Calculated properties

| Formula | Space group | Method | Tuned amount of Fock exchange in the short range [%] | Wannier spread Ω of the orbital used for tuning [Å²] |
|---|---|---|---|---|
| Be5Zn7P8 | P-4m2 | an optimally tuned hybrid (PBE-based) | 27.0 | 2.71 |